{"compound": "Hf2TiN3", "space_group": "I4/mmm", "system": "interstitial H", "method": "r²SCAN", "binding energy of a single interstitial H atom [eV]": -1.66, "ΔV on adding one H atom [Å³]": 3.1, "Δμ_tot of the cell upon incorporation of a single H atom [μB]": 0.00}
{"compound": "Mg2Ge3O8", "space_group": "P4_332", "method": "r²SCAN", "density ρ [g/cm^3]": 4.66, "decomposition energy (negative if stable) [meV atom⁻¹]": 42, "cohesive energy (E_coh) [eV/atom]": 5.06}